Calculations on cubic BaZrO3 in Pm-3m (started as Pm-3m) with rigid-ion Morse (force field) yield a bulk modulus B0 of 180 GPa.

With PBE, we obtain for SnGe2Si3N8 in Pm (-2% uniaxial strain along [001]) a lattice constant a of 7.937 Å, a b of 3.073 Å, a lattice parameter c of 7.908 Å, a volumetric mass density of 4.509 g/cm3, a ⟨dNN⟩ of 1.781 Å and a shortest bond length from Ge to its first coordination sphere of 1.820 Å.